- 8 µm thick 2H-GaN layer with a doping concentration of 2 × 10¹⁵ cm⁻³: VASP (mBJ) VBR 1770 V, electron drift velocity vd at breakdown 0.975 10⁷ cm/s
- 10 um of 2H-AlGaN2 at a doping level of 1E16/cm3: VASP (PBE) VBR 2140 V, peak E-field at breakdown 3.18 MV/cm, log₁₀ tunnelling current density at breakdown -4.96 A/cm², electric field for an electron ionisation coefficient of 10⁴ cm⁻¹ 4.60 MV/cm
- In4AsP3 (0.5 µm, 1e15 cm⁻³ doping): VASP (PBE) VBR 15.9 V, log₁₀ tunnelling current density at breakdown 4.92 A/cm², electron impact ionization threshold 2.70 eV, electron drift velocity vd at breakdown 0.576 10⁷ cm/s
- 10 um of 2H-SiC at a doping level of 2E16/cm3: Quantum ESPRESSO (PBE) VBR 448 V, peak E-field at breakdown 1.78 MV/cm, electric field for an electron ionisation coefficient of 10⁴ cm⁻¹ 1.75 MV/cm
- 17 µm of 3C-BN, doped to 2e15 cm⁻³: PBE bands corrected to HSE06 with PBE electron-phonon scattering, in energy-diffusion and device equations VBR 5650 V
- 20 µm thick 3C-C layer with a doping concentration of 2 × 10¹⁵ cm⁻³: Quantum ESPRESSO (PBE) VBR 3590 V, electric field for an electron ionisation coefficient of 10⁴ cm⁻¹ 5.72 MV/cm, hole-initiated impact ionisation threshold (Eth,h) 6.30 eV
- 7 um of 2H-AlN at a doping level of 1E16/cm3: VASP (PBE) VBR 3390 V, peak E-field at breakdown 5.60 MV/cm, log₁₀ tunnelling current density at breakdown -5.44 A/cm², electron drift velocity vd at breakdown 0.858 10⁷ cm/s
- 20 µm of 3C-AlN, doped to 5e15 cm⁻³: Quantum ESPRESSO (PBE) VBR 3610 V, log₁₀ tunnelling current density at breakdown -14.2 A/cm², electric field for an electron ionisation coefficient of 10⁴ cm⁻¹ 23.6 MV/cm, hole-initiated impact ionisation threshold (Eth,h) 3.92 eV
- 0.6 um GaAs (dopant conc. 3E+16 cm-3): VASP (mBJ) VBR 20.8 V, log₁₀ tunnelling current density at breakdown -17.7 A/cm², electron drift velocity vd at breakdown 0.510 10⁷ cm/s, field at which the hole impact ionization coefficient reaches 10⁴ cm⁻¹ 0.341 MV/cm
- AlGa3As4 (0.95 µm, 1e15 cm⁻³ doping): VASP (mBJ) VBR 35.9 V, electron drift velocity vd at breakdown 0.491 10⁷ cm/s, field at which the hole impact ionization coefficient reaches 10⁴ cm⁻¹ 0.391 MV/cm
- 1.4 um Al4AsSb3 (dopant conc. 3E+16 cm-3): VASP (mBJ) VBR 35.9 V, electron impact ionization threshold 2.79 eV, electron drift velocity vd at breakdown 0.553 10⁷ cm/s
- cubic (3C) AlGa3N4 film 6 microns thick with a dopant density of 1 x 10^16 cm^-3: Quantum ESPRESSO (PBE) VBR 824 V, log₁₀ tunnelling current density at breakdown -6.30 A/cm², hole-initiated impact ionisation threshold (Eth,h) 3.27 eV
- 1.5 µm of AlGa3As3P, doped to 1e15 cm⁻³: VASP (mBJ) VBR 63.7 V, electron impact ionization threshold 3.02 eV
- 1.06 um GaInP2 (dopant conc. 3E+16 cm-3): VASP (mBJ) VBR 57.4 V, electron impact ionization threshold 3.15 eV, field at which the hole impact ionization coefficient reaches 10⁴ cm⁻¹ 0.579 MV/cm
- Ga2AsP (1.5 µm, 1e15 cm⁻³ doping): VASP (mBJ) VBR 67.2 V, electron impact ionization threshold 3.16 eV
- 10 µm of 2H-Al3GaN4, doped to 2e15 cm⁻³: Quantum ESPRESSO (PBE) VBR 3320 V, log₁₀ tunnelling current density at breakdown -8.43 A/cm², electron drift velocity vd at breakdown 1.02 10⁷ cm/s